DFT results

Crystal & Case & Functional & Remark & Solute-induced increase in specific grain boundary resistance [fΩ m²] & Sharvin-corrected specific resistance [fΩ m²] & ⟨R⟩, average electron reflection probability [%] & Landauer–Büttiker conductance per unit area [×10¹⁵ S/m²] \\
\hline
phosphorus occupying aluminum sites at a Σ7 (321)/[$\bar{1}$11] symmetrical tilt boundary in RuAl with the CsCl structure & segregant areal density 3.0 nm^-2 & PBEsol + Landauer transport & the same calculation in r2SCAN missed its lab check on pure metals' clean boundaries; may not be converged & -0.080 & 0.993 & 57.6 & 0.5801 \\
hcp Ru (10$\bar{1}$3)[1$\bar{2}$10] symmetrical tilt grain boundary containing Ag & substituted for Ru, areal solute concentration 1.5 atoms/nm² & LAK + Landauer transport & the same calculation in r2SCAN missed its lab check on pure metals' clean boundaries; may not be converged & 0.081 & 0.399 & 41.4 & 1.037 \\
Ta at the (221)[1$\bar{1}$0] Σ9 STGB of fcc Ir & substituted for Ir, areal solute concentration 1.13 atoms/nm² & PBEsol + SOC + Landauer transport & the same calculation in r2SCAN missed its lab check on pure metals' clean boundaries; may not be converged & 0.062 & 0.734 & 57.9 & 0.7889 \\
W at the [1$\bar{1}$0] Σ19 (331) symmetric tilt GB in fcc Cu & substituted for Cu, areal solute concentration 0.9 atoms/nm² & r2SCAN + Landauer transport & this method missed its lab check on pure metals' clean boundaries; may not be converged & 0.282 & 0.536 & 38.3 & 0.7136 \\
Mg at the Σ3 symmetric tilt GB (coherent twin, plane (112), axis [1$\bar{1}$0]) in bcc W & substituted for W, areal solute concentration 8.13 atoms/nm² & LAK + Landauer transport & the same calculation in r2SCAN missed its lab check on pure metals' clean boundaries; the functionals differ widely on the added resistance; may not be converged & 0.9 & 2.01 & 59.5 & 0.2964 \\
P substituted for Si at the (101) twin boundary in TiSi$_2$ (C54 structure) & solute loading 2.49 atoms nm⁻², a the shortest axis, c the longest & PBEsol + Landauer transport & the same calculation in r2SCAN missed its lab check on pure metals' clean boundaries; the solute hardly binds there; the solute's site lies off the boundary plane; may not be converged & 0.2 & 1.17 & 42.9 & 0.3670 \\
Mg at the Σ11 (332)[1$\bar{1}$0] symmetric tilt grain boundary in fcc Al & substituted for Al, areal solute concentration 0.89 atoms/nm² & r2SCAN + Landauer transport & this method missed its lab check on pure metals' clean boundaries; may not be converged & -0.002 & 0.365 & 33.6 & 0.9222 \\
Zn at the Σ3 CSL twist boundary on the (110) plane of bcc Mo & substituted for Mo, areal solute concentration 1.19 atoms/nm² & r2SCAN + Landauer transport & this method missed its lab check on pure metals' clean boundaries; may not be converged & 0.103 & 0.863 & 49.9 & 0.5791 \\
Ti-on-Al substitutional defect at a CsCl-type NiAl Σ5 (210)[001] symmetric tilt CSL boundary & segregant areal density 5.45 nm^-2 & r2SCAN + Landauer transport & this method missed its lab check on pure metals' clean boundaries; may not be converged & 0.474 & 1.29 & 56.8 & 0.4397 \\
(211) twin boundary in θ-CuAl$_2$ with Ag at the Al site & segregant areal density 2.71 nm^-2 & r2SCAN + Landauer transport & this method missed its lab check on pure metals' clean boundaries; may include another fault beside the boundary; may not be converged & 0.277 & 1.19 & 53.1 & 0.4460 \\